DFT results

| formula | symmetry | system | functional | remark | result |
|---|---|---|---|---|---|
| trigonal Cu$_{2}$Ir | P-3m1 | - | HSE06 hybrid DFT | - | elastic Debye temperature 363.1 K |
| triclinic scandium dioxide | P-1 | - | PET-OMAD-S (machine-learned potential) | without LO-TO splitting | top optical phonon 1034 cm⁻¹ |
| hexagonal Pt$_{6}$TaSi$_{4}$ | P-6m2 | - | r2SCAN meta-GGA | - | density 14.63 g/cm³; mean distance to the nearest neighbour 2.437 Å; lattice constant a 7.252 Å; lattice constant c 3.647 Å; mean distance from the Ta site to its 12 nearest neighbours 2.948 Å |
| monoclinic HgCu$_{2}$SiSTe$_{2}$Se | Cm | shear strain of +1.2% between the [001] and [010] directions | r2SCAN meta-GGA | - | mean distance to the nearest neighbour 2.372 Å; shortest distance from S to its first shell of neighbours 2.138 Å; longest distance from S to its first shell of neighbours 2.297 Å |
| triclinic Ag$_{2}$BeGeTe$_{3}$Se | P1 | (001) in-plane biaxial strain of +3% | r2SCAN meta-GGA | - | volume 28 Å³ per atom |
| rammelsbergite (nickel diarsenide) | Pnnm | - | revTPSS | - | density of states within about 0.2 eV of the Fermi level 0.409 states/eV per atom |
| triclinic Sb$_{4}$Te$_{4}$SeS$_{3}$ | P1 | - | GGA-PBEsol | - | density 5.732 g/cm³; mean distance to the nearest neighbour 2.587 Å; lattice constant a 7.338 Å; lattice constant b 7.496 Å; lattice constant c 7.711 Å; mean distance from Se to its 3 nearest neighbours 2.790 Å |
| tetragonal AlIr | P4/mmm | - | r2SCAN meta-GGA | doubtful: two programs disagree under PBEsol | refractive index at 193 nm 2.371; extinction coefficient at 193 nm 1.167 |